Calculated properties

When CsCrSe3 (No. 2) is calculated with r2SCAN+rVV10 shifted to the HSE06 gap, the refractive index at 589 nm at 23° to the c axis is 2.11, the n(589 nm) at 42° from the a axis is 2.75 and the refractive index n for 589 nm light polarised nearly perpendicular to (010) is 3.07. We ran r2SCAN+rVV10 shifted to the HSE06 gap on CsLiNd2S4 (Cmcm) and found that its n (E ∥ a, λ = 589 nm) is 2.41, its refractive index along the b axis at 589 nm is 2.34 and its nc(589 nm) is 2.38. We ran r2SCAN+rVV10 shifted to the HSE06 gap on KTl2BSe3 (No. 11) and found that its n(589 nm) at 37° from the a axis is 2.74, its refractive index at 589 nm at 44° to the c axis is 3.14 and its refractive index along the b axis at 589 nm is 3.54. We ran r2SCAN+rVV10 shifted to the HSE06 gap on gadolinium oxybromide (No. 129) and found that its refractive index for 589 nm light polarised normal to the c axis is 2.06 and its nc(589 nm) is 1.98. We ran r2SCAN+rVV10 shifted to the HSE06 gap on RaIrCl6 (No. 15) and found that its refractive index at 589 nm at 24° to the c axis is 1.94, its refractive index along the b axis at 589 nm is 2.23 and its n(589 nm) at 27° from the a axis is 2.41. We ran r2SCAN+rVV10 shifted to the HSE06 gap on C4H7NO2S (No. 19) and found that its n (E ∥ a, λ = 589 nm) is 1.73, its refractive index along the b axis at 589 nm is 1.73 and its nc(589 nm) is 1.70. We ran r2SCAN+rVV10 shifted to the HSE06 gap on C15H12CrN2O2S2 (No. 2) and found that its n(589 nm) at 55° from the a axis is 1.85, its refractive index n for 589 nm light polarised almost normal to the a–b plane is 2.05 and its real part of the refractive index at 589 nm with the electric field 32° off the b axis is 2.19. When Sb6O5F8 (P1) is calculated with r2SCAN+rVV10 shifted to the HSE06 gap, the refractive index n for 589 nm light polarised nearly perpendicular to (010) is 1.87, the refractive index at 589 nm at 11° to the c axis is 1.88 and the refractive index (589 nm, nearly ⊥ bc plane) is 1.97. We ran r2SCAN shifted to the HSE06 gap on KAg2CuSe2 (No. 12) and found that its n(589 nm) at 6° from the a axis is 2.71, its refractive index along the b axis at 589 nm is 2.79 and its refractive index n for 589 nm light polarised almost normal to the a–b plane is 3.00. When Cs2MoBrCl6 (No. 2) is calculated with r2SCAN+U+rVV10 shifted to the HSE06 gap, the real part of the refractive index at 589 nm with the electric field 31° off the b axis is 2.06, the n(589 nm) at 27° from the a axis is 2.14 and the refractive index at 589 nm at 43° to the c axis is 2.23. When NaNiP3O9 (R3) is calculated with r2SCAN+U shifted to the HSE06 gap, the refractive index for 589 nm light polarised normal to the c axis is 1.56 and the nc(589 nm) is 1.53. When indium monofluoride (No. 57) is calculated with r2SCAN+rVV10 shifted to the HSE06 gap, the n (E ∥ a, λ = 589 nm) is 2.80, the refractive index along the b axis at 589 nm is 3.73 and the nc(589 nm) is 4.36. We ran r2SCAN+rVV10 shifted to the HSE06 gap on Rb3CuMg2Cl9 (No. 12) and found that its refractive index at 589 nm at 23° to the c axis is 1.77, its refractive index along the b axis at 589 nm is 1.77 and its n(589 nm) at 25° from the a axis is 1.85. When CsNaV2O6 (No. 15) is calculated with r2SCAN shifted to the HSE06 gap, the refractive index at 589 nm at 12° to the c axis is 1.78, the refractive index along the b axis at 589 nm is 1.86 and the n(589 nm) at 26° from the a axis is 1.89. We ran r2SCAN shifted to the HSE06 gap on AcRuO4Cl (No. 12) and found that its refractive index along the b axis at 589 nm is 1.93, its refractive index at 589 nm at 35° to the c axis is 2.14 and its n(589 nm) at 49° from the a axis is 2.16. We ran r2SCAN+U shifted to the HSE06 gap on RbCrF4 (No. 15) and found that its refractive index at 589 nm at 3° to the c axis is 1.51, its refractive index along the b axis at 589 nm is 1.51 and its refractive index (589 nm, nearly ⊥ bc plane) is 1.55. When copper manganese arsenide (No. 62) is calculated with r2SCAN shifted to the HSE06 gap, the n (E ∥ a, λ = 589 nm) is 5.91, the refractive index along the b axis at 589 nm is 4.75 and the nc(589 nm) is 4.70. When Cs2Li2PuO4 (No. 12) is calculated with r2SCAN shifted to the HSE06 gap, the refractive index n for 589 nm light polarised almost normal to the a–b plane is 1.85, the n(589 nm) at 29° from the a axis is 1.93 and the real part of the refractive index at 589 nm with the electric field 28° off the b axis is 1.93. When rubidium hydrogen selenate (No. 19) is calculated with r2SCAN shifted to the HSE06 gap, the n (E ∥ a, λ = 589 nm) is 1.60, the refractive index along the b axis at 589 nm is 1.59 and the nc(589 nm) is 1.61. When MgNb2S4 (Pnnm) is calculated with r2SCAN shifted to the HSE06 gap, the n (E ∥ a, λ = 589 nm) is 5.28, the refractive index along the b axis at 589 nm is 3.30 and the nc(589 nm) is 5.22. When Cs2Er2PaS6 (No. 12) is calculated with r2SCAN+rVV10 shifted to the HSE06 gap, the RI (λ = 589 nm, ⊥ ab plane) is 2.08, the n (E ∥ a, λ = 589 nm) is 2.44 and the refractive index along the b axis at 589 nm is 2.45. When C19H17ClO2 (No. 2) is calculated with r2SCAN+rVV10 shifted to the HSE06 gap, the real part of the refractive index at 589 nm with the electric field 26° off the b axis is 1.67, the refractive index (589 nm, nearly ⊥ bc plane) is 1.80 and the refractive index at 589 nm at 38° to the c axis is 1.92. When titanium oxybromide (No. 59) is calculated with r2SCAN+U+rVV10 shifted to the HSE06 gap, the n (E ∥ a, λ = 589 nm) is 2.15, the refractive index along the b axis at 589 nm is 2.11 and the nc(589 nm) is 2.10. When Ba2NpF8 (No. 12) is calculated with r2SCAN shifted to the HSE06 gap, the refractive index along the b axis at 589 nm is 1.58, the n(589 nm) at 43° from the a axis is 1.59 and the refractive index at 589 nm at 23° to the c axis is 1.59.